Simulation summary

reaction Ru(CH2CHCH2)2(cod)* → Ru(CH2CHCH2)(cod)* + CH2CHCH2* on Ru(0001) precovered with 1.9 CH2CHCH2 per nm², 1.59 nm² cell, cod: 1,5-cyclooctadiene by harmonic transition-state theory on rev-vdW-DF2 (remark: this method missed its lab check on clean surfaces' barriers; the path may rise further; a lower path may have been missed; any barrier to entering the layer is left out; only an estimate, as no saddle converged; may be too fast, as any rise to the separated fragments isn't counted) -> log10 γ (reaction probability per gas-phase collision with the surface, no blocking by the layer, 300 °C) 0.0
the reaction O2* → 2 O* on Ir(211) precovered with 9.1 O per nm², 1.09 nm² cell by harmonic transition-state theory on rev-vdW-DF2 (remark: this method missed its lab check on clean surfaces' barriers; the layer has a lower arrangement that the search missed; the layer rearranges into a higher form than its reference, and a lower one may exist; the search may have missed a lower arrangement of the layer; any barrier to entering the layer is left out) -> log10 γ (reaction probability per gas-phase collision with the surface, no blocking by the layer, 300 °C) 0.0
Al(C2H5)3* → Al(C2H5)2* + C2H5* step on a mixed Al/Rh-terminated RhAl(110) slab carrying 3.0 co-adsorbed PF3 per nm², cell cross-section 1.01 nm^2 by harmonic transition-state theory on optB88-vdW//rev-vdW-DF2 (remark: the same calculation in rev-vdW-DF2 missed its lab check on clean surfaces' barriers; the layer rearranges into a higher form than its reference, and a lower one may exist; may be too fast, as any rise to the separated fragments isn't counted) -> log10 γ (reaction probability per gas-phase collision with the surface, no blocking by the layer, 300 °C) -0.6
the reaction MoF6* → MoF5* + F* on Si-terminated tetragonal MoSi2(112) precovered with 7.3 F per nm², 1.24 nm² cell by harmonic transition-state theory on rev-vdW-DF2 (remark: this method missed its lab check on clean surfaces' barriers; the surface itself rearranges; the layer rearranges into a higher form than its reference, and a lower one may exist; may include a further rebuilding of the surface; any barrier to entering the layer is left out; the saddle is mainly another motion than the bond's breaking; may be too fast, as any rise to the separated fragments isn't counted) -> log10 γ (reaction probability per gas-phase collision with the surface, no blocking by the layer, 300 °C) 0.0
HCHO* dissociation to HCO* + H* on N(CH3)2/Mo(110) with 4.5 N(CH3)2 species/nm², cell cross-section 1.12 nm^2 by harmonic transition-state theory on rev-vdW-DF2 (remark: this method missed its lab check on clean surfaces' barriers; the layer rearranges into a higher form than its reference, and a lower one may exist; any barrier to entering the layer is left out) -> log10 γ (reaction probability per gas-phase collision with the surface, no blocking by the layer, 300 °C) 0.0
Cl loss from SiH2Cl2* to give SiH2Cl* and Cl* on the Si-terminated (10-12) facet of TaSi2 already carrying 15.7 F adatoms per nm², cell cross-section 1.53 nm^2 by harmonic transition-state theory on RPBE//rev-vdW-DF2 (remark: the layer has a lower arrangement that the search missed; the surface itself rearranges; counts from the reactant's rearranged layer; the top may be too high, as its layer is in a higher form than the reactant's; the search may have missed a lower arrangement of the layer; may include a further rebuilding of the surface) -> log10 γ (reaction probability per gas-phase collision with the surface, no blocking by the layer, 300 °C) -38.7
reaction Ru(Me-amd)2(CO)2* → Ru(Me-amd)(CO)2* + Me-amd* on Al-terminated RuAl(100) precovered with 4.3 C2H5 per nm², 1.61 nm² cell, Me-amd: N,N'-dimethylacetamidinate by harmonic transition-state theory on RPBE//rev-vdW-DF2 (remark: the barrier may be too high, as the path starts above the reactants' lowest state; only an estimate, as no saddle converged; may be too fast, as any rise to the separated fragments isn't counted) -> log10 γ (reaction probability per gas-phase collision with the surface, no blocking by the layer, 300 °C) -49.3
CH3OH* dissociation to CH3O* + H* on PF3/Rh(111) with 3.0 PF3 species/nm², cell cross-section 1.01 nm^2 by harmonic transition-state theory on r²SCAN+rVV10//rev-vdW-DF2 (remark: the same calculation in rev-vdW-DF2 missed its lab check on clean surfaces' barriers; any barrier to entering the layer is left out; the slab's lower magnetic state isn't used) -> log10 γ (reaction probability per gas-phase collision with the surface, no blocking by the layer, 300 °C) -2.0
the reaction Al(C2H5)3* → Al(C2H5)2* + C2H5* on Al/Ni-terminated NiAl(110) precovered with 2.4 dmap per nm², 1.64 nm² cell, dmap: 1-dimethylamino-2-propoxide by harmonic transition-state theory on rev-vdW-DF2 (remark: this method missed its lab check on clean surfaces' barriers; the layer has a lower arrangement that the search missed; the saddle has no imaginary mode on a rigid slab; any barrier to entering the layer is left out; may be too fast, as any rise to the separated fragments isn't counted) -> log10 γ (reaction probability per gas-phase collision with the surface, no blocking by the layer, 300 °C) -10.5
reaction NiCp(NO)* → Ni(NO)* + (Cp)* on Ni-terminated δ-Ni2Si(100) (axes b < a < c) precovered with 13.4 Si per nm², cell cross-section 1.05 nm^2 by harmonic transition-state theory on RPBE//rev-vdW-DF2 (remark: the barrier may be too high, as the path starts above the reactants' lowest state; the surface itself rearranges; DFT didn't follow the whole path; may be too fast, as any rise to the separated fragments isn't counted) -> log₁₀ of the surface reaction probability per collision from the gas phase at 300 °C -5.3
reaction Co(iPr-dad)2* → Co(CH3CH(CH3)NCHCNCH(CH3)CH3)(iPr-dad)* + H* on Co/Si-terminated CoSi(100) precovered with 0.6 iPr-dad per nm², 1.56 nm² cell, iPr-dad: 1,4-diisopropyl-1,4-diazabutadiene by harmonic transition-state theory on rev-vdW-DF2 (remark: this method missed its lab check on clean surfaces' barriers; any barrier to entering the layer is left out; may be too fast, as any rise to the separated fragments isn't counted) -> log10 γ (reaction probability per gas-phase collision with the surface, no blocking by the layer, 300 °C) 0.0
Nb(CH3)3Cl2* → Nb(CH3)3Cl* + Cl* on NbSi2(10-12), Si-terminated, 3.3 N(CH3)2 nm⁻² precoverage, cell cross-section 1.53 nm^2 by harmonic transition-state theory on RPBE//rev-vdW-DF2 (remark: the surface itself rearranges; the search may have missed a lower arrangement of the layer; may be too fast, as any rise to the separated fragments isn't counted) -> log10 γ (reaction probability per gas-phase collision with the surface, no blocking by the layer, 300 °C) -27.0